HSE06 gives the (01-12) surface plane of rhombohedral La4O12Ti3 (R-3, No. 148) (TiO-terminated, with O beneath, from the bulk band edges) an EA of 1.79 eV. r²SCAN+rVV10 predicts that the (001) surface of AlPSe3S (P1) (ending in half a plane of P over 2 Se, from the bulk band edges) has an EA of 4.51 eV. r2SCAN gives the (010) surface plane of wurtzite-derived cadmium germanium nitride (N-terminated, with CdGe beneath, from the bulk band edges) an EA of 4.68 eV. r2SCAN gives the (221) surface plane of orthorhombic ordered Sr0.75Ca0.25O (Cmmm, No. 65) (SrCaO2-terminated, with Sr2O2 beneath, from the bulk band edges) an EA of 0.28 eV. r2SCAN gives the (110) surface plane of tetragonal CaMo2O8Sr (I-4m2, No. 119) (terminated by 2 O, with CaMo beneath, from the bulk band edges) an EA of 4.15 eV. HSE06 gives the (10-10) surface plane of trigonal AsO6SbSr (P312, No. 149) (terminated by 2 O, with Sb beneath, from the bulk band edges) an EA of 4.07 eV. HSE06 predicts that the (121) surface plane of orthorhombic gadolinium aluminate (Imma, No. 74) (terminated by 2 O, with O beneath, from the bulk band edges) has an EA of 1.97 eV. r²SCAN+U predicts that the (11-1) surface of K3FeO3 (C2/m) (ending in K over K2O, from the bulk band edges) has an EA of 0.04 eV. HSE06 gives the (110) surface plane of cubic ordered In0.125Ga0.875Sb (F-43m, No. 216) (InGa3Sb4-terminated, with Ga4Sb4 beneath, from the bulk band edges) an EA of 4.14 eV. HSE06 predicts that the (101) surface of ErPS (Pnma) (ending in Er over Er and S, from the bulk band edges) (remark: 4f levels left out) has an EA of 3.67 eV. r²SCAN+rVV10 predicts that the (021) surface of DyCl3 (Cmcm) (ending in Cl over Dy, from the bulk band edges) (remark: 4f levels left out) has an EA of 4.07 eV. r2SCAN gives the (101) surface plane of cotunnite-type calcium hydride (Pnma, No. 62) (CaH-terminated, with H beneath, from the bulk band edges) an EA of 0.98 eV. HSE06 gives the (130) surface plane of orthorhombic BaFeN2 (Cmce, No. 64) (Ba-terminated, with N, Fe, N and Ba beneath, from the bulk band edges) (remark: The ionisation energy lies outside the usual range, so it may be wrong) an EA of 0.63 eV. HSE06 predicts that the (001) surface plane of low-temperature tetragonal La2NiO4 (terminated by 2 O, with 2 La beneath, from the bulk band edges) has an EA of 0.65 eV. HSE06 predicts that the (100) surface plane of cubic F6VZr (Fm-3m, No. 225) (terminated by half a layer of F, with ZrVF4, 2 F and ZrVF4 beneath, from the bulk band edges) has an EA of 2.54 eV. HSE06 predicts that the (001) surface of NiFeO(PO4) (Pnma) (ending in 2 O over Fe, from the bulk band edges) has an EA of 4.15 eV.